First-principles data

[hybrid DFT (HSE06)] HgLiPO4 [I-4]: calculated smallest direct gap = 4.46 eV, calculated band gap in the presence of spin-orbit coupling = 3.67 eV, calculated min. direct gap (incl. SOC) = 4.44 eV
[hybrid DFT (HSE06)] VTaAlO6 [P4_2nm]: calculated smallest direct gap = 3.19 eV, calculated band gap in the presence of spin-orbit coupling = 3.09 eV